First-principles data

At the self-consistent phonons (a learned potential corrected by r2SCAN+U, on DFT's structure as the potential relaxed it when warm) level, KNbWO6 (space group Ima2) shows a vibrational free energy at 600 K by SCPH in a potential corrected to r2SCAN+U of -58.5 meV per atom, a volume at 600 K by SCPH in a potential corrected to r2SCAN+U of 15.74 Å³ per atom and an anharmonicity σ at 600 K by SCPH in a potential corrected to r2SCAN+U of 0.39.